DFT results

- bond scission step AlH(CH$_3$)$_2$* → Al(CH$_3$)$_2$* + H* on the Al/Ir-terminated (110) facet of IrAl at an initial coverage of 9.8 F* per nm², supercell area of 1.02 nm²: rev-vdW-DF2 (remark: the layer has a lower arrangement that the search missed; the saddle has no imaginary mode on a rigid slab; the surface itself rearranges; the layer rearranges into a higher form than its reference, and a lower one may exist; the search may have missed a lower arrangement of the layer; may include a further rebuilding of the surface) Al-H separation at the saddle point for the dissociating bond 2.85 Å, net atomic Bader charges summed over the adsorbate in the transition state 1.20 e, ZPE correction to E$_a$,fwd -0.07 eV
- Mo3Al (space group Pm-3n), Pt on Mo's site: RPBE on r2SCAN geometries (remark: not checked against measurements) heat of solution of platinum (references: bulk Pt and bulk Mo) 0.29 eV
- amorphous oxide with a metal composition of In:Ga:Zn = 10:1:1, O atom (bonded to 3 In and 1 Zn at 2.09 to 2.33 Å), defect-free, melt-quenched sample 5: r2SCAN with semicore states (remark: such values missed their lab check; a learned potential made the glass) ¹⁷O QCC (C_Q) -4.43 MHz
- NH$_2$/NH-bearing a-Si$_3$N$_4$ + 1.7 HCl(ads)/nm² in a rearranged geometry, 1.16 nm² supercell: HSE06//r2SCAN+rVV10 (remark: a rebuilt layer, which a real surface needn't reach; one patch of a glass that a learned potential made; the starting surface has a lower form) E$_{LUMO}$ − E$_{vac}$ for the upper half of the slab -0.76 eV